First-principles data

compound & case & functional & remark & result \\
\hline
elementary step CH$_{3}$C(CH$_{2}$)C(CH$_{3}$)CHO* + O* → CH$_{3}$C(CH)C(CH$_{3}$)CHO* + OH* on Ru(10$\bar{1}$5) & - & r2SCAN+rVV10//rev-vdW-DF2 & not checked against measurements & ΔE$_{rxn}$ (species adsorbed separately) 0.60 eV \\
the reaction CCCHCHCC* → CCCHCCC* + H* on Mo(321) & - & r2SCAN+rVV10//rev-vdW-DF2 & not checked against measurements & ΔE$_{rxn}$ (species adsorbed separately) 0.00 eV \\
SiOCH, modeled as methylated amorphous SiO$_{2}$ with 2.8 Si-CH$_{3}$ and 1.4 OH per nm² & reaction O-H* + RuCpEt(CO)2 → O-Ru(C5H5)(CO)2* + C2H6 (RuCpEt(CO)2 = dicarbonyl(cyclopentadienyl)(ethyl)ruthenium) at a full inhibitor layer of bis(dimethylamino)dimethylsilane (bound by SiMe2(NMe2)2 + H* → SiC4H12N* + C2H7N; 0.7 per nm²), cell footprint 1.45 nm² & r2SCAN+rVV10 & not checked against measurements; one patch of a glass that a learned potential made; the slab may have a lower form & final-state energy with products adsorbed, relative to reactants at infinite separation -0.18 eV \\
decomposition of adsorbed SiH$_{2}$OC(CH$_{3}$)(CHC(CH$_{3}$)(O)) to adsorbed acetylacetonate and adsorbed SiH$_{2}$ on the silicon-terminated (111) surface of CoSi$_{2}$ & acac: acetylacetonate & optB88-vdW//rev-vdW-DF2 & not checked against measurements & ΔE$_{rxn}$ (species adsorbed separately) 0.21 eV \\
the reaction CH3CH(CH2)CH3* → CH3CH(CH)CH3* + H* on Al-terminated γ-TiAl(110) & - & r2SCAN+rVV10//rev-vdW-DF2 & not checked against measurements; the slab's lower magnetic state isn't used & ΔE$_{rxn}$ (species adsorbed separately) -0.63 eV \\
amorphous Al2O3 with 7.2 OH per nm² & reaction O-H* + Ti(NMe2)4 → O-Ti(NMe2)3* + HNMe2 (Ti(NMe2)4 = tetrakis(dimethylamido)titanium), 1.11 nm² cell & HSE06-D3(BJ)//r2SCAN+rVV10 & not checked against measurements; one patch of a glass that a learned potential made; other bonds change too; the gaseous product is hardly bound there; the slab has a lower form & final-state energy with products adsorbed, relative to reactants at infinite separation -1.47 eV \\
bare W(110) & reaction [C3H8N]* + HfCp(NMe2)3 → NMe2* + [C3H8N]Hf(C5H5)(NMe2)2* (HfCp(NMe2)3 = (cyclopentadienyl)tris(dimethylamido)hafnium) at a full inhibitor layer of trimethylamine (bound by NMe3 → C3H8N* + ½ H2; 3.4 per nm²), less one molecule per cell,, 1.48 nm² cell & rev-vdW-DF2//r2SCAN+rVV10 & not checked against measurements; a product has no bond to the surface, and might desorb & final-state energy with products adsorbed, relative to reactants at infinite separation 0.21 eV \\
CH$_{3}$CO(a) → CH$_{3}$C(a) + O(a) on the Rh(111) facet & - & rev-vdW-DF2 & not checked against measurements & ΔE$_{rxn}$ (species adsorbed separately) -0.38 eV \\
H-terminated Si(001)-(2×1) with rebonded SB steps & reaction H* + H* → H2(g) (recombinative desorption) at the two atoms of the upper terrace's last dimer (Ge-H and Ge-H), cell cross-section 4.73 nm² parallel to the surface & HSE06-D3(BJ)//r2SCAN+rVV10 with a CCSD(T) cluster correction & not checked against measurements & energy of reaction to the separated products 1.46 eV; energy of reaction to the adsorbed products (desorption not included) 1.42 eV; desorption energy of the gaseous product 0.04 eV \\
AlCl$_{2}$(a) → AlCl(a) + Cl(a) on NiAl(110)-Al/Ni & - & RPBE//rev-vdW-DF2 & this method puts whole depositions too far uphill & ΔE$_{rxn}$ (species adsorbed separately) 0.50 eV \\
the reaction NH3* + O* → NH2* + OH* on Al/Co-terminated CoAl(110) & - & optB88-vdW//rev-vdW-DF2 & not checked against measurements & ΔE$_{rxn}$ (species adsorbed separately) 0.26 eV \\
*SiHBr$_{3}$ → *SiBr$_{3}$ + *H on t-WSi$_{2}$(112) (tetragonal phase, Si-terminated) & - & r2SCAN+rVV10//rev-vdW-DF2 & not checked against measurements & ΔE$_{rxn}$ (species adsorbed separately) -1.54 eV \\